Simulation summary

compound; case; method; remark; result
reaction of [Te(HPO4)(OH)5]⁻ with H3PO4 in water to give [TeO(H2PO4)2(OH)3]⁻ and H2O; ligand, in any protonation state: phosphate; LC-ωPBE-D3(BJ)/SMD//B3LYP-D4 with no outer waters; not checked against measurements, and ωB97M-V/SMD's mean absolute error on binding constants is 9.3 log units; log10 of the equilibrium constant at 25 °C 2.4
Ru(OH)4(H2O)2 + C2H8O7P2 = Ru(C2H5O7P2)(OH)(H2O)2 + 3 H2O (aqueous); ligand, in any protonation state: 1-hydroxyethane-1,1-diphosphonate; LC-ωPBE-D3(BJ)/SMD//B3LYP-D4 with no outer waters; not checked against measurements, and ωB97M-V/SMD's mean absolute error on binding constants is 9.3 log units; log10 of the equilibrium constant at 25 °C 19.2
aqueous equilibrium [Ge(HPO4)(OH)3]⁻ + H3PO4 + H2O ⇌ [Ge(H2PO4)2(OH)3(H2O)]⁻; ligand, in any protonation state: phosphate; PBE0-D3(BJ)/SMD//B3LYP-D4 with 12 explicit outer waters; not checked against measurements, and ωB97M-V/SMD's mean absolute error on binding constants is 2.5 log units; log10 of the equilibrium constant at 25 °C 3.2
addition of C3H4O4 to [As(C3H2O4)(OH)4]⁻ in water to give [As(C3H3O4)2(OH)4]⁻; ligand, in any protonation state: malonate; ωB97M-V/SMD//B3LYP-D4 with no outer waters; not checked against measurements, and ωB97M-V/SMD's mean absolute error on binding constants is 9.3 log units; "log10 of the equilibrium constant at 25 °C -3.1; standard Gibbs energy of reaction at 25 °C 17.8 kJ/mol"
ligand substitution [Hf(OH)2(H2O)6]²⁺ + C6H6O2 ⇄ [Hf(C6H4O2)(H2O)6]²⁺ + 2 H2O in aqueous medium; ligand, in any protonation state: catecholate; ωB97M-V/SMD//B3LYP-D4 with 12 explicit outer waters; not checked against measurements, and ωB97M-V/SMD's mean absolute error on binding constants is 2.5 log units; "log10 of the equilibrium constant at 25 °C 5.3; standard Gibbs energy of reaction at 25 °C -30.1 kJ/mol"
the aqueous equilibrium [Ta(C2H3O2)(OH)5]⁻ + C2H4O2 ⇌ [TaO(C2H3O2)2(OH)2(H2O)]⁻ + H2O; ligand, in any protonation state: acetate; LC-ωPBE-D3(BJ)/SMD//B3LYP-D4 with no outer waters; not checked against measurements, and ωB97M-V/SMD's mean absolute error on binding constants is 9.3 log units; log10 of the equilibrium constant at 25 °C 2.2